DFT results

BiCsSTe(11-20) slab (R3m), 6.5 Å thick film by DFT (LDA) => electron affinity χ 3.5 eV
MgO(11-20) slab (P6_3mc), 8.1 Å thick film by HSE03 => electron affinity χ 2.1 eV [lab value: MgO (rocksalt, Fm-3m): electron affinity 0.85 eV (300 K)]
Al3Ga2P5(100) slab (C2), 8.6 Å thick film by PBEsol+D3(BJ) => electron affinity χ 4.5 eV
In5GaAs2Sb4 (C2), (100) surface, 13.4 Å film by DFT (r2SCAN) => electron affinity χ 4.3 eV
NiSe2 (P-3m1), 2D form, 1-layer slab by TASK => electron affinity χ 4.8 eV
AsF6K(010) slab (C2/m), 3.8 Å thick film by DFT (LDA) => electron affinity χ 3.6 eV
ClH2LuO2(010) slab (P2_1/m), 6.9 Å thick film by SCAN+rVV10 => electron affinity χ 2.5 eV
CaS2O6 (R3), sheet, 2 layers by OFR2 => electron affinity χ 2.2 eV
Br2Cl2Cs2Pb(100) slab (I4/mmm), 5.6 Å thick film by DFT (LDA) => electron affinity χ 2.4 eV
BeHSbSr(11-20) slab (P3m1), 8.4 Å thick film by MS-PBEl => electron affinity χ 2.8 eV
SbScSe2Te, neutral vacancy on the Se sublattice (VSe) (next to 2 Sb and 1 Sc) in a sheet, 30-atom simulation cell by DFT (LDA) (remark: doubtful) => electron affinity χ 4.4 eV
orthorhombic CsIO4(001) slab, 21.6 Å thick film by SCAN+rVV10 => electron affinity χ 4.4 eV
Cu2HfSSe2 (C2/m), (001) surface, 13.3 Å film by DFT-PBEsol => electron affinity χ 4.0 eV
Ge2SeTe (Pmc2_1), 2D form, 1-layer slab by hybrid DFT (HSE06) => electron affinity χ 3.2 eV
Bi2Se3(100) slab (P2_1/m), 14.4 Å thick film by DFT (r2SCAN) => electron affinity χ 4.5 eV
Cl2N2S3 (P2_1), 2D form, 1-layer slab by TASK (remark: doubtful) => electron affinity χ 4.2 eV
AgGeInO4(100) slab (I-4), 5.4 Å thick film by SOGGA => electron affinity χ 5.7 eV
CaH4Pt(110) slab (Immm), 12.0 Å thick film by DFT (LDA) => electron affinity χ 4.2 eV
HfSSe3Sn, neutral vacancy on the Se sublattice (VSe) (site 2 of 3) in a sheet, 24-atom simulation cell by hybrid DFT (HSE06) => electron affinity χ 4.8 eV
F6PbZn(11-20) slab (R-3), 13.1 Å thick film by vdW-DF2 => electron affinity χ 7.6 eV
AuCsSeTe2(010) slab (C2/c), 13.2 Å thick film by hybrid DFT (HSE06) => electron affinity χ 2.9 eV
CuO2Rb(100) slab (C2/c), 6.4 Å thick film by DFT-PBEsol => electron affinity χ 1.8 eV
Ge2I6Sr, neutral antisite Ge on the I sublattice (GeI) (next to 1 Ge and 2 Sr) in a sheet, 27-atom simulation cell by hybrid DFT (HSE06) (remark: doubtful) => electron affinity χ 4.4 eV
CdGaSbSe (R3m), (11-20) surface, 15.1 Å film by DFT-PBEsol => electron affinity χ 4.1 eV